At the r2SCAN on r2SCAN+rVV10 geometries level, a surface Hf atom (bonded to 6 O, and to N of the adsorbate; 1.0 Å below the adsorbate-free surface's top heavy atom) beside intact adsorbed HfCp(NMe2)3 on (001)-oriented monoclinic HfO₂ after surface hydroxylation (7.6 × 10¹⁴ OH/cm² in bridging sites) (coverage 0.95 per nm²) (remark: partly dissociated, with a bond stretched by over 18%; at best metastable, as a reacted form is lower) shows a ground-state Bader charge of Hf of 2.62 e and a final-state partial charge on Hf from Bader analysis, including the charge of the core hole of 2.74 e.